| formula | space group | system | theory | remark | result | lab value |
|---|---|---|---|---|---|---|
| PtS₂ | - | Al replacing Pt in a sheet, x_Al = 8.33% | PBEsol | - | workfunction 6.30 eV | - |
| GeIn₂Te₄ | R3m | two-dimensional (2D) nanosheet, thickness 1 layer | LDA | doubtful | workfunction 5.27 eV | - |
| Ga₃InS₄ | P3m1 | Cl replacing S (site 1 of 4), x_Cl = 2.78% | HSEsol | doubtful: the step to a band edge, which was taken from another method's bands, may not hold here | theoretical E_gap (HOMO-LUMO) 0.000 eV | - |
| Rh₄Co₃FeSc₄ | P2/m | - | PBE | - | crystal density 7.501 g/cm^3; mean distance to the closest neighbouring atom 2.589 Å; lattice parameter a 4.811 Å; lattice constant b 5.306 Å; c 7.148 Å; angle between the a and c axes of the conventional cell 91.23 deg | - |
| K4HgP2 | R-3m | (11-20) surface, 14.0 Å film | PBEsol | - | theoretical band-gap energy 0.56 eV | - |
| CdAu₂Ca(1 1 0) slab | Fm-3m | 7.3 Å slab | r²SCAN | - | surface energy 0.67 J m-2 | - |
| CdMgS₂(11-20) slab | R-3m | 3.8 Å slab | HSE06@PBE | - | electron affinity 3.79 eV | - |
| fcc Co(1 1 0) slab | - | 4.9 Å slab | PBEsol | doubtful | workfunction 4.67 eV | Co (fcc, Fm-3m): work function 5 eV |
| monoclinic InSe | C2/m | sheet, 2 layers | PBE+D3(BJ) | - | mean distance to the closest neighbouring atom 2.680 Å; thickness between the outermost atoms 7.924 Å; average spacing between neighboring layers 4.621 Å | - |
| Na2SeO4 | Fddd | neutral Se-on-Na antisite, 28-atom cell | r²SCAN | - | cell spin magnetic moment 0.999 Bohr magnetons; maximum site-projected spin moment 0.521 Bohr magnetons | - |
| luzonite AlGa3As4 | P-43m | - | GFN1-xTB (tight binding) | - | vt (polycrystal) 2.286 km/s; Debye temperature from elastic wave velocities 265.2 K | - |
| Mo₄S₇Se | P3m1 | - | SevenNet-0+D3(BJ) (machine-learned potential) | - | G_VRH 26.13 GPa; VRH Young's modulus 68.24 GPa; stiffness matrix element C11 192.2 GPa; stiffness matrix element C12 95.32 GPa; stiffness matrix element C13 12.67 GPa; stiffness matrix element C33 50.59 GPa | - |
| AlGaNAs | P3m1 | neutral As vacancy (next to 1 Al and 3 Ga), 32-atom simulation cell | r²SCAN | doubtful | electronic DOS in a window of about ±0.4 eV centered on the Fermi energy 0.203 states/eV per atom | - |
| MgTe(10-10) slab | P6₃mc | 7.9 Å slab | LAK | - | electron affinity 3.28 eV | - |
| CsCl-type RuSi(1 1 0) slab | - | 4.2 Å slab | PBE | - | workfunction 4.77 eV | - |
| C54 TiSi₂ | Fddd | Hf replacing Ti, x_Hf = 8.33% | PBE | - | lattice parameter a 4.825 Å; lattice constant b 8.292 Å; c 8.603 Å; average distance from the dopant site to its 10 nearest neighbors 2.741 Å; volume change per atom 1.270 % | - |
| Bi₆SrBa | P4/mmm | - | MACE-MPA-0 (machine-learned potential) | - | enthalpy of formation -0.47 eV atom⁻¹ | - |
| NiPtFe | P1 | - | PBEsol | - | electronic DOS in a window of about ±0.4 eV centered on the Fermi energy 1.010 states/eV per atom; spin polarisation near the Fermi level -49.79 %; maximum site-projected spin moment 2.902 Bohr magnetons | - |
| Cd₃SeTe₂ | I-4m2 | - | bond-order (force field) | - | volume 31.7 A^3/atom | - |
| SnHf₂GeO₈ | Pm | - | LDA | - | volume 10.8 A^3/atom | - |
| PtNi(11-20) slab | P-6m2 | 5.4 Å slab | PBE | - | electronic DOS in a window of about ±0.2 eV centered on the Fermi energy 1.760 states/eV per atom; spin polarisation near the Fermi level -65.58 %; maximum site-projected spin moment 0.900 Bohr magnetons | - |
| SnTiSe₄ | P2/m | two-dimensional (2D) nanosheet, thickness 1 layer | PBE | doubtful: it includes the strain energy of another functional's geometry | enthalpy of formation -0.67 eV atom⁻¹ | - |
| RuMoSr₂O₆(1 0 0) slab | I4/m | 5.6 Å slab | PBE | - | theoretical band-gap energy 0.00 eV | - |
| FeSbO₄ | Cmmm | Cl replacing O (next to 1 Fe and 2 Sb), 1-in-16 replacement | PBEsol | doubtful | cell spin magnetic moment 0.038 Bohr magnetons; maximum site-projected spin moment 3.640 Bohr magnetons | - |